Simulation summary

Compound  Space group  System  Method  Remark  Result
ZrV₃C₄  Pmmm, No. 47  -  HSEsol  -  density of states within about 0.2 eV of the Fermi level 0.319 states/eV per atom
MoSi2-type Ti₂Pd  -  under biaxial strain of -1.5% in the (100) plane  MS-B86bl  -  density of states within about 0.2 eV of the Fermi level 0.589 states/eV per atom; mean Fermi velocity 4.388 10⁵ m/s; energy relative to the unstrained cell 5.770 meV/atom; mean in-plane stress, positive in tension -3.544 GPa
ZnPI  Cmcm, No. 63  -  LDA  -  density of states within about 0.2 eV of the Fermi level 0.173 states/eV per atom
AlLaSn  I4/mmm, No. 139  -  r²SCAN  doubtful: the average over energy may be far from the value at the Fermi level itself, and can even change the other way  density of states within about 0.2 eV of the Fermi level 0.566 states/eV per atom
Mo₂SiGe₃  Amm2, No. 38  -  HSE06  -  density of states within about 0.2 eV of the Fermi level 0.057 states/eV per atom; shear modulus (Hill average) 172.4 GPa; Young's modulus (Hill average) 400.8 GPa; Poisson's ratio (Hill average) 0.162; longitudinal speed of sound in a polycrystal 7.136 km/s; transverse speed of sound in a polycrystal 4.532 km/s
Ni₂Ga₂Al  P3̄m1, No. 164  under biaxial strain of -0.5% in the (0001) plane  optB86b-vdW  -  density of states within about 0.2 eV of the Fermi level 0.270 states/eV per atom; energy relative to the unstrained cell 0.761 meV/atom; mean in-plane stress, positive in tension -1.518 GPa
V2GaC  P63/mmc  +2.4% uniaxial strain along [11-20]  PBEsol  -  density of states within about 0.2 eV of the Fermi level 0.563 states/eV per atom; energy relative to the unstrained cell 6.076 meV/atom; uniaxial stress, positive in tension 6.970 GPa
PtPd₆Ag  Fm3̄m, No. 225  at the lattice parameters of PtPd₆Cu  GAM  -  density of states within about 0.2 eV of the Fermi level 1.637 states/eV per atom
Lu₂ZnC  P6₃/mmc, No. 194  at the lattice parameters of Sc₂ZnC  r2SCAN+SOC  -  density of states within about 0.2 eV of the Fermi level 0.776 states/eV per atom
HfZr₂Al  I4/mmm, No. 139  -  HSE06  -  density of states within about 0.2 eV of the Fermi level 0.644 states/eV per atom; mean Fermi velocity 4.196 10⁵ m/s
Sr₂Zn₃Al  P6̄m2, No. 187  -  HSE06  -  density of states within about 0.2 eV of the Fermi level 0.521 states/eV per atom
VZn₅  Cmmm, No. 65  -  PBEsol  -  density of states within about 0.2 eV of the Fermi level 0.450 states/eV per atom; shear modulus (Hill average) 59.90 GPa; Young's modulus (Hill average) 153.7 GPa; Poisson's ratio (Hill average) 0.283; longitudinal speed of sound in a polycrystal 5.068 km/s; transverse speed of sound in a polycrystal 2.786 km/s